Within DFT-r2SCAN, orthorhombic SnLa2O5 in Pnma is found to have a density of 6.39 g cm⁻³, an energy relative to the most stable decomposition products of 54 meV per atom and a cohesive energy of the solid of 6.20 eV/atom. Within DFT-r2SCAN, tetragonal GaCo2Li in I4/mmm is found to have a density of 6.91 g cm⁻³, an energy relative to the most stable decomposition products of 146 meV per atom, a cohesive energy of the solid of 3.51 eV/atom and a density of states at the Fermi level of 0.29 per eV per atom. Within DFT-HSE06, BaScO3 in Pm-3m is found to have a density of 5.25 g cm⁻³ and an energy relative to the most stable decomposition products of 217 meV per atom. Within DFT-r2SCAN, orthorhombic ScSbO4 in Cmmm is found to have a density of 5.38 g cm⁻³, an energy relative to the most stable decomposition products of -83 meV per atom and a cohesive energy of the solid of 5.54 eV/atom.